With DD-RSH-CAM, we obtain for the I_As defect in ordered AlSb0.125As0.875 [F-43m, #216] (atomically ordered alloy, substitution at the 4b Wyckoff site, 4 neighbouring Al atoms, average site–Al distance 2.48 Å) a nearest-neighbor I-Al distance (charge state +2) of 2.84 Å, a distance of the I atom from the lattice site, charge +2 of 0.02 Å, a nearest-neighbor I-Al distance (charge state +1) of 2.88 Å, a distance of the I atom from the lattice site, charge +1 of 0.01 Å, a nearest-neighbor I-Al distance (charge state 0) of 2.80 Å and a distance of the I atom from the lattice site, charge 0 of 0.02 Å.